When Ge-alloyed polar Pca2₁ ZrO2 with Ge on 6.25% of cation sites (epitaxially strained to the (111) plane of the polar phase at -2% biaxial strain, in its own lowest-energy orientation, single Zr30Ge2O64 SQS) is calculated with r²SCAN+rVV10 (remark: not checked against measurements), the film energy relative to the polar orthorhombic phase (Pca2_1) film is -0.6 meV per formula unit.